Calculated properties

Mn2B2Ge [Cmmm] by r²SCAN-L => electronic DOS in a window of about ±0.2 eV centered on the Fermi energy 0.540 states/eV per atom, spin polarization ratio near the Fermi energy 36.38 %, max. atomic spin moment ms 0.876 μB
CeYAu4In2 [P4/mmm] by PBEsol (remark: doubtful) => electronic DOS in a window of about ±0.2 eV centered on the Fermi energy 1.023 states/eV per atom, max. atomic spin moment ms 0.557 μB
VW2Si6 [Immm] by PBEsol => electronic DOS in a window of about ±0.2 eV centered on the Fermi energy 0.303 states/eV per atom
Zr2Ru3Ni [R-3m] by rVV10 => electronic DOS in a window of about ±0.2 eV centered on the Fermi energy 1.181 states/eV per atom
Fe4PtNi [P6/mmm], -2% biaxial strain in the (0001) plane by PBEsol => electronic DOS in a window of about ±0.2 eV centered on the Fermi energy 1.251 states/eV per atom, spin polarization ratio near the Fermi energy 31.63 %, max. atomic spin moment ms 1.623 μB, orbital magnetic moment of the most magnetic element 0.036 μB, ΔE vs. the undeformed cell 14.32 meV/atom, half-trace of the in-plane stress tensor (compression negative) -10.09 GPa
Mg4AuCu2Al [C2/m] by PBEsol => electronic DOS in a window of about ±0.2 eV centered on the Fermi energy 0.286 states/eV per atom, isotropic shear modulus μ (Hill approximation) 24.00 GPa, Young's modulus E in the Hill approximation 64.81 GPa, isotropic Poisson ratio (VRH) 0.350, polycrystalline longitudinal sound velocity 4.307 km s⁻¹, polycrystalline shear wave velocity 2.069 km s⁻¹
Mn2Sn [P-62m], on the lattice of Mn2Ge by SCAN+rVV10 => electronic DOS in a window of about ±0.2 eV centered on the Fermi energy 0.380 states/eV per atom, spin polarization ratio near the Fermi energy -32.02 %, max. atomic spin moment ms 3.085 μB
GaAlNBi [Pmn21], +3.6% biaxial strain in the (010) plane, other dimensions held by LDA => electronic DOS in a window of about ±0.2 eV centered on the Fermi energy 0.304 states/eV per atom
BaCu2InSe3S [Cm] by r2SCAN => electronic DOS in a window of about ±0.2 eV centered on the Fermi energy 0.389 states/eV per atom
BiSbP2Te6 [Cm], -4.5% (100) biaxial strain, out-of-plane dimension fixed by r²SCAN+D3(BJ) => electronic DOS in a window of about ±0.2 eV centered on the Fermi energy 0.053 states/eV per atom, ΔE vs. the undeformed cell 36.89 meV/atom, half-trace of the in-plane stress tensor (compression negative) -4.679 GPa
Ir4NiCu [P3m1] by TM (remark: doubtful: the cell isn't fully relaxed) => electronic DOS in a window of about ±0.2 eV centered on the Fermi energy 1.331 states/eV per atom
rock-salt HgO [Fm-3m], started as rocksalt by HSE06 => electronic DOS in a window of about ±0.2 eV centered on the Fermi energy 0.273 states/eV per atom, mean Fermi speed 3.115 10⁵ m/s